{"compound": "monoclinic hafnia", "space_group": "P2₁/c, monoclinic", "system": "O-site vacancy next to Hf-site Sn, 3-fold Hf-coordinated O site, mean distance 2.08 Å, total magnetic moment 0 μB for q = +2 and 1 μB for q = +1, metastable configuration for q = +2", "method": "r²SCAN", "remark": "one charge is never the lowest (negative U); such values missed their lab check", "PL band width W(0 K) for electron capture by the +2 state [eV]": 0.51}
{"compound": "4H-silicon carbide", "space_group": "P6₃mc, hexagonal", "system": "C-site vacancy next to Si-site Ga, at the h site of Si and the k site of C, spin moment 0 μB in charge state +1 and 1 μB in charge state 0", "method": "HSE", "remark": "such values missed their lab check", "PL band width W(0 K) for electron capture by the +1 state [eV]": 0.36, "0 K emission peak width (FWHM) for capture of a VBM hole by the 0 charge state [eV]": 0.40}